Computed values

compound, space group, case, theory, remark, result
HfZr3Zn2 intermetallic, "P4mm, no. 99", at the lattice parameters of HfZr3Cu2, PBEsol, -, lowest optical phonon at the zone centre (negative if imaginary) 78.46 cm⁻¹
SrZnNBr, "R-3m, no. 166", -, PBEsol, -, lowest optical phonon at the zone centre (negative if imaginary) -55.33 cm⁻¹; mean electronic relative permittivity 6.695; long-wavelength refractive index (mean over directions) 2.587
Al2Sc3N5 (aluminum scandium nitride), "C2/m, no. 12", -, PET-MAD-S 1.6 (machine-learned potential), -, lowest optical phonon at the zone centre (negative if imaginary) 161.3 cm⁻¹
α-FeSi2, -, -2% [001] uniaxial strain, HSE06, -, lowest optical phonon at the zone centre (negative if imaginary) 232.5 cm⁻¹
hexagonal Fe3Sn, -, shear strain of +3.6% between the [11-20] and [0001] directions, r²SCAN, -, lowest optical phonon at the zone centre (negative if imaginary) 98.10 cm⁻¹
Tl3NbO4, Imm2, -, r²SCAN, -, lowest optical phonon at the zone centre (negative if imaginary) 20.10 cm⁻¹; mean electronic relative permittivity 4.750; long-wavelength refractive index (mean over directions) 2.179
In7N2P4As, "R3m, no. 160", -0.75% [11-20] uniaxial strain, PBEsol, -, lowest optical phonon at the zone centre (negative if imaginary) 27.16 cm⁻¹
CdHgS2 (cadmium mercury sulfide), "I-42d, no. 122", -, SevenNet-0+D3(BJ) (machine-learned potential), -, lowest optical phonon at the zone centre (negative if imaginary) 26.59 cm⁻¹
Ca3Ag2Ga, P4/mmm, -, MACE-MPA-0 (machine-learned potential), -, lowest optical phonon at the zone centre (negative if imaginary) 58.22 cm⁻¹
K2InGaS4 (potassium indium gallium sulfide), "I-4, no. 82", -, r²SCAN, -, lowest optical phonon at the zone centre (negative if imaginary) 59.17 cm⁻¹
NbMoSe3Te, "P3m1, no. 156", (0001)-plane biaxial strain: -3%, rVV10, -, lowest optical phonon at the zone centre (negative if imaginary) 22.35 cm⁻¹
CsMg4As3 (cesium magnesium arsenide), "P4/mmm, no. 123", -, PBEsol, -, lowest optical phonon at the zone centre (negative if imaginary) 37.71 cm⁻¹
wurtzite MgTe, -, -1% [11-20] uniaxial strain, PET-MAD-S 1.6 (machine-learned potential), -, lowest optical phonon at the zone centre (negative if imaginary) 37.12 cm⁻¹
ScCuSe2 (scandium copper selenide), "R-3m, no. 166", -, HSE06, -, lowest optical phonon at the zone centre (negative if imaginary) 64.73 cm⁻¹
AgKH2 (silver potassium hydride), "R3m, no. 160", -, MACE-MPA-0+D3(BJ) (machine-learned potential), -, lowest optical phonon at the zone centre (negative if imaginary) -485.3 cm⁻¹
CuBiOTe, "P4/nmm, no. 129", -0.75% [100] uniaxial strain, PET-MAD-S 1.6 (machine-learned potential), -, lowest optical phonon at the zone centre (negative if imaginary) 39.80 cm⁻¹
GeBiTe3, R-3, +1.5% uniaxial strain along [1-100], rVV10, -, lowest optical phonon at the zone centre (negative if imaginary) 27.82 cm⁻¹
B1 YN, -, (001)-plane biaxial strain: +0.5%, HISS, -, lowest optical phonon at the zone centre (negative if imaginary) 226.8 cm⁻¹
RhCuAl4, P4/mcc, -, r²SCAN, -, lowest optical phonon at the zone centre (negative if imaginary) 90.86 cm⁻¹
Fr4Na4Te3Se, I4mm, +3% uniaxial strain along [110], HSE06, -, lowest optical phonon at the zone centre (negative if imaginary) 25.55 cm⁻¹
FrK2I2Br, "Cm, no. 8", -, r²SCAN, -, lowest optical phonon at the zone centre (negative if imaginary) 22.99 cm⁻¹; mean electronic relative permittivity 2.679; long-wavelength refractive index (mean over directions) 1.637
Cs2AuAs, Cmcm, -, PET-OMAD-S+D3(BJ) (machine-learned potential), doubtful: it relaxed to a cell whose proportions differ from the given one's by over 8%, lowest optical phonon at the zone centre (negative if imaginary) 38.10 cm⁻¹
Cu2TiSTe2, "C2/m, no. 12", -, r²SCAN, -, lowest optical phonon at the zone centre (negative if imaginary) 41.99 cm⁻¹; mean lattice thermal conductivity at 300 K 2.925 W/(m K); mean lattice thermal conductivity at 300 K with a single isotope of each element 2.943 W/(m K)
CoCN2, "P63/mmc, no. 194", (0001)-plane biaxial strain: -1%, PBEsol, -, lowest optical phonon at the zone centre (negative if imaginary) 81.96 cm⁻¹